Simulation summary

Al2SbAs (P-4m2, No. 115), Gd_{Al}, an ordered alloy, in the growth that favours it most, with chemical potentials relative to the elements of -2.43 eV for Gd and 0 eV for Al | r2SCAN+rVV10 with HSE06 band edges (remark: the defect may not keep this charge in a larger cell; the guest's 4f shell is frozen; not checked against measurements) | formation energy with Fermi level at valence band top (charge +1) 2.44 eV | formation energy with Fermi level at valence band top (charge -1) 3.90 eV
V_Ga near the interface of an Al2O3 layer on the As-terminated In0.5Ga0.5As(001) surface, 8.4 Å into the In0.5Ga0.5As from interface 2, the lower As-terminated (001) face of In0.5Ga0.5As against Al2O3, at a site bonded to 4 As | DFT-HSE06 (remark: one site in one model; the defect moves or rebonds away from this site) | net spin moment (charge state 0) 1 μB | shortest distance across the vacancy, As-As (charge state 0) 2.48 Å | largest Hirshfeld spin of one atom, on Ga (charge state 0) 0.35 μB
SiMe2(NMe2)2 adsorbed on bare wurtzite ZnO(10-10), coverage 0.75 per nm², intact | r2SCAN+rVV10 | deformation energy of the surface 0.54 eV | deformation energy of the adsorbate 0.66 eV | interaction energy of the deformed adsorbate and surface -3.35 eV | nonlocal dispersion term of the adsorption energy -0.70 eV
amorphous InGaZnO_x (In/Ga/Zn molar ratio 3/2/1), In atom (bonded to 6 O at 2.04 to 2.39 Å), defect-free, quenched sample 5 | LAK on r2SCAN geometries (remark: such values missed their lab check, which had only other elements; a learned potential made the glass) | quadrupole coupling C_Q of ¹¹⁵In -271 MHz
Ga-Zn-O in the amorphous phase (Ga:Zn at. ratio 2:1), O atom (bonded to 2 Ga and 2 Zn; 3.05 Å from the defect) at interstitial H (charge -1; as a hydroxyl; nearest metals Ga at 2.3 Å, Zn at 2.4 Å, Ga at 2.5 Å, Ga at 2.5 Å and Zn at 2.7 Å) | LAK on r2SCAN geometries (remark: such values missed their lab check; a learned potential made the glass; metals trap two of the electrons; includes a lasting rearrangement of the glass) | quadrupole coupling C_Q of ¹⁷O 2.37 MHz
gas-phase ligand exchange via proton transfer HfCl4 + CH3C(O)OH → Hf(CH3C(O)O)Cl3 + HCl | PW6B95-D3(BJ)//ωB97X-D3(BJ) (remark: the same calculation in ωB97M-V missed its lab check on transition metals' reaction enthalpies) | reaction enthalpy at 298 K -15.1 kJ/mol
gaseous InH2(NHtBu), name: (tert-butylamido)dihydridoindium | G0W0@ωB97X-D3(BJ)//ωB97X-D3(BJ) (remark: not checked against measurements) | binding energy of occupied level 14 (counted from the highest, with levels of like energy grouped) 24.2 eV | binding energy of occupied level 15 (counted from the highest, with levels of like energy grouped) 24.5 eV | binding energy of occupied level 16 (counted from the highest, with levels of like energy grouped) 27.0 eV
quartz (SiO2) (P3221, No. 154), C_{Si}-Al_{Si} complex, net spin 1 μB at charge 0 and 0 μB at charge -1 | DD-r2SCAN (remark: such values missed their lab check) | vertical emission energy if radiative (electron capture at charge 0) 3.98 eV | vertical photoionization energy (electron release from charge -1) 8.87 eV | vertical emission energy if radiative (hole capture at charge -1) 1.71 eV | vertical photoionization energy (hole release from charge 0) 6.60 eV
a free-standing (011) film of 8 cation layers cut from polar orthorhombic (Pca21) Hf0.5Zr0.5O2, polar axis c, Hf and Zr in alternate planes, with 1 NH3 taken up on each face per 37 Å² cell | one-shot HSE06 on r2SCAN+rVV10 orbitals and geometries (remark: not checked against measurements; includes the effect of the field from its faces' net charge; the bare film is only metastable; it may have no barrier to the lower form; only metastable) | energy change from the bare film (per NH3 taken up, negative if favorable) -1.163 eV
C interstitial defect in the vicinity of the nitrided SiO2/4H-SiC{0001} polar-face interface, 5.4 Å into the 4H-SiC from interface 2, the C face, (000-1), of 4H-SiC against nitrided SiO2, bonded to 1 C + 2 Si at charge +2, bonded to 4 Si at charge -2 | DFT-HSE06 (remark: one site in one model; this method missed its lab check) | vertical level above valence band of 4H-SiC (charge +2 to +1) 1.28 eV | relaxation energy after the vertical transition (charge +2 to +1) 0.54 eV | vertical level above valence band of 4H-SiC (charge +1 to +2) 0.21 eV | relaxation energy after the vertical transition (charge +1 to +2) 0.54 eV | mass-weighted displacement ΔQ between the charge states (+2/+1) 1.2 amu^½ Å
Al3Sc (Pm-3m, No. 221), L12 structure, in compression along [110], other stresses relaxed | DFT-r2SCAN | volume change (at 12% compressive strain) -8.4 % | volume change (at 14% compressive strain) -9.6 % | volume change (at 16% compressive strain) -11.4 %
zinc-blende GaSb (F-43m), Cu on Ga's site, charge -2, no free-carrier scattering, 1e20 defects/cm³ | PBEsol (partly with r2SCAN force constants) + T-matrix and Boltzmann transport (remark: the same calculation in r2SCAN missed its lab check on dopants that give free carriers; the defect's scattering is probably a little low; the host's gap nearly or wholly closes in this functional) | mean phonon-defect scattering rate from the force-constant change alone (0.5 THz) 0.039 ns⁻¹ | mean phonon-defect scattering rate from the force-constant change alone (1 THz) 1.2 ns⁻¹ | mean phonon-defect scattering rate from the force-constant change alone (1.5 THz) 10 ns⁻¹ | mean phonon-defect scattering rate from the force-constant change alone (2 THz) 10 ns⁻¹ | mean phonon-defect scattering rate from the force-constant change alone (3 THz) 1.5 ns⁻¹
amorphous InGaZnO_x (In/Ga/Zn molar ratio 1/2/1), In atom (bonded to 6 O; to 5 O without the defect; 3.97 Å from the defect) at an O vacancy holding two H (charge 0; as two H on metals; the missing O was bonded to 2 Ga and 1 Zn; nearest metals Zn at 1.7 Å, Ga at 1.9 Å, Ga at 2.1 Å, Ga at 3.1 Å and Zn at 3.3 Å) | DFT-r2SCAN (remark: such values missed their lab check, which had only other elements; a learned potential made the glass) | quadrupole coupling C_Q of ¹¹⁵In 240 MHz | field-gradient asymmetry η 0.28
rhombohedral BaTiO3, Au_{Ba} | G0W0 from r2SCAN + r2SCAN relaxation energies (remark: spin-orbit coupling matters here, and is left out; less sure for a partly filled d or f shell; the host's gap is unsure; not converged with the cell's size; not checked against measurements) | transition level above valence band (+1/-1) 1.76 eV
reaction Ru(CH3C(CH2)CHC(CH2)CH2)(dmpd)* → Ru(dmpd)* + CH3C(CH2)CHC(CH2)CH2* on Ru(10-15), dmpd: 2,4-dimethylpentadienyl | harmonic transition-state theory on optB88-vdW//rev-vdW-DF2 (remark: the same calculation in rev-vdW-DF2 missed its lab check on barriers; only an estimate, as no saddle converged) | log10 of the forward rate constant in s⁻¹ (200 °C) 6.5 | log10 of the forward rate constant in s⁻¹ (300 °C) 7.7 | log10 of the forward rate constant in s⁻¹ (400 °C) 8.6 | log10 of the backward rate constant in s⁻¹ (300 °C, per site at unit coverages) -0.5
In-Zn-O in the amorphous phase (In:Zn at. ratio 1:3), Zn atom (bonded to 4 O; 3.91 Å from the defect) at an O vacancy holding one H (charge +1; as H on metal; the missing O was bonded to 1 In and 3 Zn; nearest metals In at 1.8 Å, Zn at 2.1 Å, Zn at 2.2 Å, Zn at 2.2 Å and In at 3.3 Å) | DFT-r2SCAN (remark: such values missed their lab check; a learned potential made the glass) | quadrupole coupling C_Q of ⁶⁷Zn 16.3 MHz | field-gradient asymmetry η 0.40